Computed values

| Compound | Space group | Case | Functional | Remark | Result |
|---|---|---|---|---|---|
| LaPd3Ga8 | Pm-3m | - | r²SCAN | - | magnetic moment per atom 0.00 μB per atom |
| Hf<sub>2</sub>In(10-11) surface | P6<sub>3</sub>/mmc | - | r²SCAN | - | WF 4.01 eV |
| ThCu2Zn3 | P6/mmm | (0001) surface | RPBE | - | ΔE_N (RPBE) -0.46 eV |
| Er<sub>2</sub>NiRhSb<sub>2</sub> | P-4m2 | - | r2SCAN+rVV10 | - | ΔH<sub>f</sub> -1.03 eV atom⁻¹ |
| AlGeTe | P-3m1 | - | r2SCAN+D4 | - | magnetic moment per atom 0.00 μB per atom |
| Rh<sub>2</sub>ZnTe(11-23) surface | R-3m | - | r²SCAN | - | WF 4.68 eV |
| Sc<sub>8</sub>Zr<sub>7</sub>N<sub>6</sub> | R-3m | - | r²SCAN | - | magnetic moment per atom 0.00 μB per atom |
| K<sub>7</sub>Tl<sub>3</sub>Hg<sub>9</sub>MoS<sub>20</sub> | C2 | - | r2SCAN+rVV10 | - | density 5.24 g/cc; E<sub>hull</sub> (compound itself excluded from the hull) 38 meV/atom; cohesive energy per atom 2.82 eV atom⁻¹ |
| Zr<sub>3</sub>O | P6<sub>2</sub>22 | spin-paired calculation | r²SCAN | - | ΔH<sub>f</sub> -1.50 eV atom⁻¹ |
| TiV3W6Hg2 | P4/nmm | - | r²SCAN | - | weighted surface energy γ̄ (Wulff shape) 0.77 J m-2; percentage area of the main crystallographic form in the equilibrium habit 80 %; flatness of the minimum-surface-energy crystal shape 7.3; elongation of the crystal's equilibrium form 1; Wadell sphericity of the Wulff polyhedron 0.51; 5 nm particle formation energy 0.134 eV atom⁻¹ |
| BaTb2S4 | Pnma | - | r²SCAN | 4f moments left out | magnetic moment per atom 0.00 μB per atom |
| CaSO<sub>3</sub> | P2<sub>1</sub>/c | - | r²SCAN | - | density 2.94 g/cc; E<sub>hull</sub> (compound itself excluded from the hull) 50 meV/atom; cohesive energy per atom 5.06 eV atom⁻¹ |
| Ba<sub>16</sub>Cu<sub>7</sub>ThHfTe<sub>7</sub>O<sub>48</sub> | P4/mmm | - | r2SCAN+U | - | calculated E<sub>g</sub> 1.21 eV |
| TiV<sub>2</sub>Mn<sub>2</sub>(103) surface | I4/mmm | - | r²SCAN | - | WF 4.15 eV |
| Ca<sub>2</sub>AlAsO<sub>6</sub> | P2<sub>1</sub>/c | - | r²SCAN | - | clamped-ion permittivity ε<sub>∞</sub> computed with the r2SCAN functional 3.71 |
| SrSn<sub>3</sub>Nb<sub>8</sub>O<sub>24</sub> | C2 | - | r²SCAN | - | magnetic moment per atom 0.00 μB per atom |
| Nb2CoOsSn2 | I-42d | (001) surface | r²SCAN | - | surface energy γ 1.96 J m-2 |
| ordered K<sub>0.25</sub>Na<sub>0.75</sub>(0001) surface | P6<sub>3</sub>/mmc | - | r²SCAN | - | surface energy γ 0.18 J m-2 |
| Be2SiC2 | P-4m2 | interstitial H | a hydrogen-like model (on r2SCAN's band mass) | a hydrogen-like estimate | donor transition level below the conduction band minimum 0.02 eV; deepest defect level measured from the nearest band edge 0.02 eV |
| Na<sub>5</sub>WSbSe<sub>8</sub>(110) surface | P-4 | - | r2SCAN+rVV10 | - | surface energy γ 0.32 J m-2 |
| LiNi16IrO18 | P-31m | - | r2SCAN+U | - | rigidity modulus 93 GPa; modulus of elasticity 242 GPa |
| SrLa<sub>4</sub>NiS<sub>4</sub> | Cmcm | - | PBEsol | - | density 5.62 g/cc; E<sub>hull</sub> (compound itself excluded from the hull) 37 meV/atom; density of states at the Fermi level 0.58 per eV per atom |
| YB<sub>3</sub>O<sub>6</sub> | C2/c | - | r²SCAN | - | rigidity modulus 69 GPa; modulus of elasticity 166 GPa |
| Rb<sub>3</sub>La<sub>2</sub>AuS<sub>4</sub> | P2/m | - | HSE06 | - | calculated E<sub>g</sub> 1.30 eV |